DFT results

formula; space group; method; result
rhombohedral PdAu2Bi4; R-3m, no. 166; r2SCAN+rVV10; enthalpy of formation -0.05 eV atom⁻¹
tetragonal Rb2SnBr2Cl4; I4/mmm, no. 139; r2SCAN+rVV10; "Rb 4p orbital occupancy per atom 6.0; DOS-weighted average of E − E_VBM over occupied Rb 4p states -8.91 eV; Sn 5s orbital occupancy per atom 1.1; DOS-weighted average of E − E_VBM over occupied Sn 5s states -7.69 eV; Sn 5p orbital occupancy per atom 1.8; Br 4p orbital occupancy per atom 5.4"
monoclinic ScP3O9; Cc, no. 9; r²SCAN; "Bader volume averaged over Sc sites 8.3 Å3; Bader volume averaged over P sites 2.8 Å3; Bader volume averaged over O sites 16.8 Å3"
hexagonal Mg3Rh2AuIn3; P-62m, no. 189; r²SCAN; "wavelength of the reflectance dip 520 nm; minimum reflectance of the dip 43 %"
tetragonal CaMg6In2; P4/mmm, no. 123; r²SCAN; DOS at the Fermi level 0.43 per eV per atom
tetragonal CaY4Mg5; P4/mmm, no. 123; r²SCAN; volume per atom 28.4 Å^3/atom
LiNi3Si; Cmcm; r²SCAN; "Ni 3d partial density of states at the Fermi level per eV per Ni atom 0.74; Si 3p partial density of states at the Fermi level per eV per Si atom 0.39"
tetragonal Ba2Pt4GaGe3; P-4m2, no. 115; r²SCAN; "perceptual lightness L* 80; redness (a*) -3; CIELAB yellow-blue coordinate b* 11; CIE 1976 a,b chroma 11"